Calculated properties

We ran DFT-LDA on Cd₃ZnS₄ (No. 156) ((0001) in-plane biaxial strain of -2.4%) and found that its theoretical VBM–CBM gap is 1.01 eV.